crystal & case & theory & remark & log₁₀ of the equilibrium fractional surface coverage of the undissociated molecule at 250 °C, reactions excluded \\
\hline
TiN(100) (clean surface) & RuO4 adsorbed on a full inhibitor layer of isopropanol (bound by iPrOH → C3H7O* + ½ H2; 5.0 per nm²), supercell area 1.78 nm², p$_{gas}$ = 10 Pa & transition-state theory on r2SCAN+rVV10 & not checked against measurements; with estimated vibrations & 0.0 \\
bare ruthenium(10$\bar{1}$0) & MoO2Cl2 adsorbed, supercell area 0.92 nm², p$_{gas}$ = 10 Pa & transition-state theory on r2SCAN+rVV10 & r2SCAN+rVV10's magnetism here may be an artefact & 0.0 \\